{"compound": "Ti₂V₂C₃", "space_group": "C2/m", "method": "DFT-r2SCAN", "bulk modulus B0 [GPa]": 214}